r²SCAN+rVV10 run on uncovered (110) face of tungsten, surface W atom (bonded to 10 W, and to O of the adsorbate; 0.1 Å above the adsorbate-free surface's top heavy atom; one of 2 alike) beside intact adsorbed MeCHO, surface coverage 0.88 nm⁻² finished: min. W-W bond distance = 2.70 Å, longest W–W bond = 3.19 Å, W–O(ads) bond length = 2.21 Å